DFT results

Formula & Space group & Case & Method & Remark & Direct multiphonon electron capture cross-section at 300 K, charge state 0 [cm²] \\
\hline
monoclinic hafnium dioxide & #14 & Be on the Hf site (BeHf), total magnetic moment 0 μB for q = 0 and 1 μB for q = -1, metastable configuration at q = -1 & HISS + one-dimensional multiphonon theory with HSE06 coupling & it has rearranged away from the named sites; the same atoms are lower as another defect; a lower electronic state was found; one charge is never the lowest (negative U); the carrier changes its orbital on the way; one vibration describes it poorly; from an extrapolated curve; such values missed their lab check badly, and real capture can be far faster & 3.3e-17 \\